First-principles data

Task: estimate the rVV10 result for a freestanding sheet of GaSF [#160] (2 layers) (remark: doubtful: two programs disagree under rVV10).
Answer: cleavage energy 0.84 J/m²

Q: What does HSE06 give for Cr(Fe) in lithium iron silicate [#31] (1 in 4) (remark: doubtful: it includes the strain energy of another functional's geometry)?
A: The substitutional energy is 0.10 eV.

Q: What does PBEsol give for NbRbI₅Cl [#1]?
A: The volume per atom is 37.8 Å^3/atom.

Task: estimate the r²SCAN+rVV10 result for barium nickel oxide (BaNiO₂) [#152].
Answer: mh* (harmonic average over directions) 1.864 m0 and maximum local spin moment 1.548 μ_B

Task: estimate the PBEsol+D3 result for neutral Znᵢ in Zn₆S₅Se [#21] (24-atom cell, from the pure elements) (remark: doubtful: it includes the strain energy of another functional's geometry).
Answer: ΔEf 3.03 eV

Q: What does HSE06 give for the (100) facet of SrAgZn₂In intermetallic [#44] (8.6 Å film)?
A: The theoretical energy band gap is 0.00 eV.

Task: estimate the vdW-DF-C09 result for strontium pyrophosphate(110) surface [#12] (11.4 Å film).
Answer: conduction band minimum below the vacuum level 0.57 eV

Q: What does GW (G0W0@r²SCAN) give for neutral Nb(Ga) in gallium niobate [#109] (36-atom cell)?
A: The theoretical largest energy gap near the Fermi level is 1.926 eV and the theoretical highest occupied to lowest unoccupied eigenvalue gap is 1.293 eV.

Task: estimate the PBEsol result for titanium vanadium nitride (TiVN) [#156] (remark: without LO-TO splitting).
Answer: highest optical phonon frequency at Γ 612 cm-1

Task: estimate the r2SCAN result for the (010) facet of molybdenum cobalt nickel silicide (MoCoNi₂Si₅) [#44] (3.8 Å film).
Answer: vacuum work function 4.76 eV

Task: estimate the optPBE-vdW result for Pb₅GeSe₆ [#189] (remark: doubtful: it includes the strain energy of another functional's geometry).
Answer: mixing energy relative to PbSe and GeSe in the P63/mmc structure 11.89 meV atom⁻¹

Q: What does PBEsol give for the (100) surface of Mg2Si [P4/nmm] (6.2 Å film)?
A: The surface energy per unit area is 0.93 J/m².

Q: What does PET-OMat-S (machine-learned potential) give for BaZnSi [P63/mmc]?
A: The enthalpy of formation is -0.37 eV/atom.

Task: estimate the PBEsol result for neutral V(Se) in Pb₇S₅Se₂ [#166] (42-atom cell).
Answer: theoretical highest occupied to lowest unoccupied eigenvalue gap 0.175 eV and theoretical largest energy gap near the Fermi level 0.350 eV

Task: estimate the r2SCAN result for Cu(Ir) in IrIn₆ intermetallic [#123] (1 in 4).
Answer: near-Fermi-level density of states (DOS, window half-width ≈ 0.4 eV) 0.444 states/eV per atom

Q: What does LDA give for IrPt₄Ni₅ intermetallic [#123]?
A: The near-Fermi-level density of states (DOS, window half-width ≈ 0.4 eV) is 1.557 states/eV per atom, the spin polarisation in the vicinity of the Fermi level is -15.19 % and the maximum local spin moment is 0.569 μ_B.